Calculations on Mg$_{3}$Cd$_{3}$S$_{4}$Se$_{2}$ [#156] (+1.5% equibiaxial strain in (0001)) with HSE yield a calculated band gap of 2.40 eV.